Computed values

DFT (LDA) run on VPbO2 [R-3m], +2% uniaxial strain along [11-20] finished: magnetization M = 0.44 μB/atom